Calculated properties

formula; symmetry; system; theory; result
SmMnSbO; P4/nmm, No. 129; -; r2SCAN; "root-mean-square displacement of Sm along one axis at 298 K 0.082 Å; root-mean-square displacement of Mn along one axis at 298 K 0.101 Å; root-mean-square displacement of Sb along one axis at 298 K 0.095 Å; root-mean-square displacement of O along one axis at 298 K 0.084 Å"
CaMnSi2O6; C2/c; at 600 K; r2SCAN+U; "median group speed of heat-carrying modes in the direction of best heat conduction 2.7 km s⁻¹; median heat-carrier lifetime in the most thermally conductive direction 0.70 ps"